Calculated properties

formula, case, method, remark, result
InGaZnO4 in the amorphous phase, "In atom (neighbours O at 2.10, 2.20, 2.23, 2.24 and 2.41 Å; H at 1.80 Å; nearest metal Zn at 3.09 Å; 1.8 Å from the defect) at an O vacancy holding one H (charge -1; as H on metal; the missing O was bonded to 3 In and 1 Ga; nearest metals Ga at 1.5 Å, Zn at 1.9 Å, Ga at 2.2 Å, Zn at 3.2 Å and Ga at 3.3 Å)", HSE06 ΔSCF on r2SCAN geometries, "not checked against measurements; a learned potential made the glass; metals trap two of the electrons, and in HSE06 such forms are almost never as stable as charge +1; without the cell's charged background, about 0.2 eV higher per unit of positive charge", core-level In 3d binding-energy shift (relative to its element's mean in the defect-free film) -0.33 eV
α-cristobalite SiO2 cut along the (101) plane and hydroxylated to 4.9 Q³ Si–OH groups per nm², "etch step (*O)SnF3 + HF(g) + H2O(g) → *OH + H2O(g) + SnF4(g) (HF breaking the last Sn-O back bond, with H2O as the proton's relay; once the site has reacted with 2 HF; Sn in place of the reacting Si atom; the site also has a dative bond to *OH), 1.63 nm² cell", r2SCAN+rVV10, this method missed its lab check on barriers; a barrierless path may exist; a higher saddle may lie on the way; other bonds change too; the saddle covers only a later part of the step; the saddle covers only part of the step, reverse barrier (from the adsorbed products) 0.54 eV